With r2SCAN meta-GGA, we obtain for InZnPdHf (F-43m, no. 216) a wavelength of the reflectance dip of 400 nm and a reflectivity at the dip wavelength of 37 %.
Calculations on Ti4TaNb2 (P-1) with r2SCAN meta-GGA yield a wavelength of the reflectance dip of 440 nm and a reflectivity at the dip wavelength of 49 %.
Calculations on RuFe2Nb (F-43m, no. 216) with r2SCAN meta-GGA yield a wavelength of the reflectance dip of 570 nm and a reflectivity at the dip wavelength of 55 %.
With r2SCAN meta-GGA, we obtain for Sn2Ru2La3 (Immm, no. 71) a wavelength of the reflectance dip of 500 nm and a reflectivity at the dip wavelength of 44 %.
Calculations on AlBiSbO6 (P-31c, no. 163) with r2SCAN meta-GGA yield a wavelength of the reflectance dip of 740 nm and a reflectivity at the dip wavelength of 9 %.
With r2SCAN meta-GGA, we obtain for CoTmSi2 (Cmcm, no. 63) a wavelength of the reflectance dip of 560 nm and a reflectivity at the dip wavelength of 38 %.
Calculations on Al3ZnSc3Ge2 (P-62m, no. 189) with r2SCAN meta-GGA yield a wavelength of the reflectance dip of 420 nm and a reflectivity at the dip wavelength of 50 %.
Calculations on ZnNiLa2C (P4/mmm, no. 123) with r2SCAN meta-GGA yield a wavelength of the reflectance dip of 670 nm and a reflectivity at the dip wavelength of 55 %.
Calculations on CuIr2Ba (R3m, no. 160) with r2SCAN meta-GGA yield a wavelength of the reflectance dip of 420 nm and a reflectivity at the dip wavelength of 43 %.
Calculations on ZnAuCuMn (F-43m, no. 216) with r2SCAN meta-GGA yield a wavelength of the reflectance dip of 430 nm and a reflectivity at the dip wavelength of 30 %.
Calculations on Zr2Ag3 (P4/nmm) with r2SCAN meta-GGA yield a wavelength of the reflectance dip of 560 nm and a reflectivity at the dip wavelength of 52 %.
With r2SCAN meta-GGA, we obtain for CaZnAl (Pnma) a wavelength of the reflectance dip of 410 nm and a reflectivity at the dip wavelength of 53 %.
Calculations on LaPt4Si12 (Im-3) with r2SCAN meta-GGA yield a wavelength of the reflectance dip of 610 nm and a reflectivity at the dip wavelength of 39 %.
Calculations on Sn2Zn3Ir2 (P6_3/mmc, no. 194) with r2SCAN meta-GGA yield a wavelength of the reflectance dip of 580 nm and a reflectivity at the dip wavelength of 39 %.
With r2SCAN+rVV10, we obtain for Y2TeS (R3m, no. 160) a wavelength of the reflectance dip of 440 nm and a reflectivity at the dip wavelength of 21 %.
With r2SCAN meta-GGA, we obtain for LaRuRhAs2 (I-4m2) a wavelength of the reflectance dip of 560 nm and a reflectivity at the dip wavelength of 47 %.